We ran DFT-r2SCAN on Se in Cu at 600 K and found that its free energy of grain boundary segregation is -0.819 eV, its segregation energy at the most favourable site is -1.11 eV and its volume change per solute atom is 7.65 Å^3. We ran r²SCAN+rVV10 on the Au(111)/InF3(11-20) interface, lattice match 3 and found that its shortest interfacial contact distance is 2.32 angstrom and its interface dipole barrier is -1.51 eV. We ran DFT-r2SCAN on a Sm contact to InAs(110) and found that its interface energy is -2.43 J/m2. When the ZnSe(110)/LaCrO3(100) interface is calculated with r²SCAN+rVV10, the work of separation per unit area is 1.26 J/m2, the shortest interfacial contact distance is 1.99 angstrom and the interface dipole barrier is 1.24 eV.